Compound  Space group  Case  Theory  Remark  Result
Cr7Ge  Pm-3, no. 200  -  r2SCAN+rVV10  -  volume 12 Å^3/atom
Co4PtNi  P-6m2, no. 187  -  r2SCAN+rVV10  -  magnetic moment 1.4 μB/atom
LiMgCoPb  F-43m, no. 216  -  r2SCAN  doubtful  volume 17 Å^3/atom
RuCuAl4  C2/m, no. 12  ε_[100] = -1.5%, uniaxial  r2SCAN  -  lattice constant a 8.737 angstrom; unit cell dimension b 3.188 angstrom; cell parameter along the c axis 6.322 angstrom; density ρ 5.491 g/cm³; average nearest-neighbour interatomic distance 2.585 angstrom; shortest Cu–neighbor distance in the first coordination shell 2.562 angstrom
CaGaP2O8  C2/m, no. 12  -  r2SCAN  -  density ρ 3.470 g/cm³; average nearest-neighbour interatomic distance 1.632 angstrom; lattice constant a 7.932 angstrom; unit cell dimension b 5.189 angstrom; cell parameter along the c axis 6.973 angstrom; β (conventional cell) 91.41 deg
Ba2PdLi3Ga4  P-4m2  -  r2SCAN  -  average DOS within approximately ±0.2 eV of the Fermi level 0.583 states/eV per atom
Ga4BPAs4  Imm2, no. 44  -  PBEsol  -  volume 20 Å^3/atom
Fe2Co5Ni  I4/mmm, no. 139  -  PET-OMat-S (machine-learned potential)  -  second-order elastic constant C44 129.9 GPa; ν_H 0.303; longitudinal wave velocity of the polycrystalline aggregate 5.695 km s⁻¹; isotropic aggregate V_S 3.027 km s⁻¹; Debye temperature (elastic) 452.4 K